| crystal | symmetry | method | result |
|---|---|---|---|
| orthorhombic Ba1 S4 Y2 | Cmcm, #63 | r²SCAN+rVV10 | dE_g/dP -42.2 meV/GPa; calculated slope of E_g versus the natural logarithm of volume 2.81 eV; calculated dE_g^dir/d ln V 2.94 eV; B 66.7 GPa |
| NiPd8Pt2 | C2/m | r2SCAN | density of states at the Fermi level 1.15 per eV per atom |
| orthorhombic La5 Sn4 | Pnma, #62 | r2SCAN | distance between nearest tin atoms 3.01 angstrom; d_NN(La–Sn) 3.24 angstrom |
| rhombohedral ordered PbTe0.5S0.5 | R-3m, #166 | r²SCAN shifted to the HSE06 gap + spin-orbit coupling | calculated absorption threshold measured from the band-gap energy 0.03 eV; E_onset (direct absorption, α = 10/μm) 1.20 eV; direct optical absorption coefficient α at λ = 589 nm 61 per μm; ideal PCE at 0.5 μm absorber thickness (direct transitions only) 3.8 % |
| hexagonal Co6 P4 Ti1 | P-6m2, #187 | r2SCAN | Re ε_r at 633 nm wavelength 11; optical dielectric constant (imaginary part, 633 nm) 27 |
| tetragonal As1 Ba2 Ca2 O1 Sb1 | I4mm, #107 | r²SCAN+rVV10 shifted to the HSE06 gap | long-wavelength index of refraction 2.78; ion-clamped dielectric constant 7.75; refractive index at a wavelength of 589 nm 3.02; long-wavelength birefringence 0.207; birefringence at a wavelength of 589 nm 0.050; E_onset (direct absorption, α = 1/μm) 1.00 eV |
| cubic Ge1 Mn1 Ru2 | Fm-3m, #225 | r2SCAN | ħω_p 3.77 eV; Fermi-surface rms average of v_F 3.71 ×10⁵ m/s; product of resistivity and mean free path 13.7 ×10⁻¹⁶ Ω m² |
| YZr2N3 | I4/mmm | r2SCAN | lightness (L*) 88; colour parameter a* -7; b* coordinate in CIELAB colour space 79; chroma C* 79 |
| CuAlTeS | Cc | r2SCAN | hole effective mass at 14 degrees from the direction perpendicular to the bc plane 0.28 m_e; hole mass along the b-axis 0.99 m_e; hole eff. mass (14° from c) 2.2 m_e |
| tetragonal Al1 Pd6 Te1 | P4/mmm, #123 | r2SCAN | (ρλ)_max (worst transport axis) 46.2 ×10⁻¹⁶ Ω m² |
| hexagonal rubidium zinc fluoride | - | HSE06 | calculated E_gap 6.74 eV |
| tetragonal Al2 Mn1 Te4 | I-42m, #121 | r²SCAN+rVV10 | absolute value of eQV_zz/h at the aluminum nucleus 0.151 MHz; max. NQR freq. (Al) 0.045 MHz; electric field gradient V_zz at Te -27.1 ×10²¹ V/m²; electric field gradient asymmetry η at the tellurium nucleus 0.60 |